Task: estimate the HSE06 result for the complex formed by a H interstitial defect and a substitutional C impurity at the O site (H_i–C_O) in monoclinic HfO2 (charge 0, spin 1/2, on the O site with 3 Hf at a mean 2.08 Å, about C1 symmetry, nucleus: O with 4 Hf at 2.16 to 2.28 Å, 2.88 Å from the atom with the most spin) (remark: this charge is never the stable one).
Answer: ¹⁷O A_iso -10.3 MHz, A_dip(¹⁷O) (A∥ = A_iso + 2A_dip) -3.35 MHz, Voronoi atomic spin population ρ 0.022 electrons, s-projected spin magnetization within the atom's PAW sphere 0.001 electrons and atomic p spin population ρ_p (PAW sphere) 0.015 electrons

Task: estimate the DD-r2SCAN result for a substitutional As impurity at the N site (As_N) in GaN (net spin moment: 1 μB for charge +1, 0 μB for charge 0).
Answer: mass-weighted structural difference ΔQ = (Σ m_i ΔR_i²)^½ between charge states +1 and 0 1.40 amu^½ Å and maximum displacement of any atom between the q = +1 and q = 0 geometries 0.08 Å

Task: estimate the rev-vdW-DF2 with spin-orbit coupling result for a 5-layer stack of BN in Ab Ca Ab Ca Ab stacking (site order: bottom to top, uppercase = anion) (remark: not checked against measurements).
Answer: CB edge position (M point) vs. top vacuum level -1.607 eV, layer-projected weight of the conduction band minimum (CBM) on layer 1 from the bottom 7 %, layer-projected weight of the conduction band minimum (CBM) on layer 2 from the bottom 19 %, layer-projected weight of the conduction band minimum (CBM) on layer 3 from the bottom 48 %, layer-projected weight of the conduction band minimum (CBM) on layer 4 from the bottom 19 % and layer-projected weight of the conduction band minimum (CBM) on layer 5 from the bottom 7 %

Q: What does scalar-relativistic r2SCAN give for an isolated pair of neutral Ni and Ge atoms (lowest electronic state found, the interaction energy over the bare nuclei's repulsion) (remark: not checked against measurements)?
A: The V(r)/[Z₁Z₂e²/(4πε₀r)] at a separation of 0.25 Å is 0.180, the V(r)/[Z₁Z₂e²/(4πε₀r)] at a separation of 0.3 Å is 0.141, the V(r)/[Z₁Z₂e²/(4πε₀r)] at a separation of 0.35 Å is 0.111, the V(r)/[Z₁Z₂e²/(4πε₀r)] at a separation of 0.4 Å is 0.0856, the V(r)/[Z₁Z₂e²/(4πε₀r)] at a separation of 0.45 Å is 0.0669 and the V(r)/[Z₁Z₂e²/(4πε₀r)] at a separation of 0.5 Å is 0.0535.

Task: estimate the PBEsol ΔSCF on r2SCAN+rVV10 geometries result for an I atom (bonded to Si, and to Al of the surface) of intact adsorbed SiH2I2 on clean α-Al2O3(0001) (areal coverage of 0.73 per square nanometer) (remark: its lab check passed, but had no case like this; at best metastable, as a reacted form is lower).
Answer: iodine 3d5/2 ionisation energy referred to the adsorbate-free surface's vacuum level after calibration against a single measured line 625.57 eV

Task: estimate the LAK on r2SCAN geometries result for an O atom (bonded to 3 In and 1 Ga; 3.92 Å from the defect) at interstitial H (charge -1; as H on metal; nearest metals Zn at 1.6 Å, Ga at 1.8 Å, In at 3.0 Å, In at 3.2 Å and Zn at 3.3 Å) in amorphous phase of In-Ga-Zn-O with 2:1:1 cation stoichiometry (remark: such values missed their lab check; a learned potential made the glass; usually not the lowest form at this charge).
Answer: electric quadrupole coupling constant C_Q of the O-17 nucleus -1.15 MHz

Q: What does r2SCAN ΔSCF on HSE06 geometries give for an N atom (bonded to 4 Ga at 1.94 to 1.95 Å; 1.0 Å into the GaN from the interface at the N face (000-1) of GaN) in a stack of coherently strained Al0.5Ga0.5N on GaN(0001) (remark: atoms' shifts narrowly missed their lab check; one small model of the interface; the alloy is an ordered stand-in)?
A: The core-level shift (CLS) of N 1s from its mean binding energy at interior sites of the GaN is -0.09 eV.

Task: estimate the PBE0-D3(BJ)//ωB97X-D3(BJ) result for the gas-phase dissociative ionization e⁻ + HfHCl3 → HfCl3⁺ + H + 2 e⁻ (remark: not checked against measurements).
Answer: E_th (thermochemical, 0 K) 10.88 eV

Task: estimate the r2SCAN+rVV10 result for the reaction Si-O + H2O → Si-OH + H-O of one molecule with one Si-O bond in non-crystalline HfSiO4 (in the activated complex for reaction at Si in 4-fold O coordination, cleaving a typical 1.62 Å bond to O that links 2 Si at an angle of 140°) (remark: a learned potential made the glass; the highest of 2 saddles).
Answer: Si–O distance (attacked atom to leaving atom) 1.89 Å, Si–O_mol distance at the attacked Si 1.74 Å, distance between the O of the molecule and the transferred H 1.59 Å and distance of the transferred hydrogen atom from the leaving oxygen atom 1.00 Å

Task: estimate the r2SCAN result for an O atom (bonded to 2 Ga and 1 Zn; 2.94 Å from the defect) at an O vacancy holding one H (charge +1; as H on metal; the missing O was bonded to 2 Ga and 2 Zn; nearest metals Ga at 1.8 Å, Ga at 1.9 Å, Zn at 2.6 Å, Zn at 3.3 Å and Zn at 3.6 Å) in amorphous InGaZnO4 with a low mass density of 5.24 g cm⁻³ (remark: such values missed their lab check; a learned potential made the glass).
Answer: electric quadrupole coupling constant C_Q of the O-17 nucleus 5.13 MHz and asymmetry parameter η of the electric field gradient tensor 0.70

Task: estimate the r2SCAN on HSE06 geometries result for the complex formed by a Zn-site vacancy and a substitutional F impurity at the O site (V_Zn–F_O) in ZnO (charge +1, spin 1, about Cs symmetry, nucleus: Zn with 4 O at 1.94 to 2.01 Å, 2.01 Å from the atom with the most spin, mean of 2 alike, the lower in isotropic coupling's size of 2 such).
Answer: ⁶⁷Zn quadrupolar coupling constant C_Q 11.5 MHz and Voronoi atomic spin population ρ 0.016 electrons

Q: What does PBEsol ΔSCF on r2SCAN+rVV10 geometries give for an N atom (bonded to N, and to 2 Mo of the surface) of intact adsorbed N2O on half-monolayer (2×1) phase of O in triply coordinated sites on Mo(110) (areal coverage of 0.89 per square nanometer) (remark: not checked against measurements; at best metastable, as a reacted form is lower)?
A: The N 1s core-level shift (CLS) in binding energy from N bonded to N in the free N2O molecule, after addition of the adsorbate-free work function is -5.83 eV.